pristine Rh(111), C atom (in CO; bonded to O, and to 3 Rh of the surface; one of 2 alike) of reacted dicobalt hexacarbonyl tert-butylacetylene (split into C10H10Co2O4 (on Rh) and 2 × CO (on Rh)), adsorption density 1.01 nm⁻² by r²SCAN ΔSCF on r²SCAN+rVV10 geometries (remark: not checked against measurements; other products may be lower) -> core-level C 1s binding-energy shift (relative to C bonded to O and Co in gaseous CCTBA, after adding the adsorbate-free surface's work function) -2.78 eV, initial-state part of the C 1s shift (relative to C bonded to O and Co in gaseous CCTBA, after adding the adsorbate-free surface's work function) -0.02 eV, final-state (screening) part of the C 1s shift (relative to C bonded to O and Co in gaseous CCTBA, after adding the adsorbate-free surface's work function) -2.76 eV